CuAgN2C2O2 (space group C2/m)
functional: DFT-LDA
remark: doubtful: the cell and its end members may not have kept one structure
mixing energy relative to AgNCO and CuNCO in the Cmcm structure: -2.447 meV atom⁻¹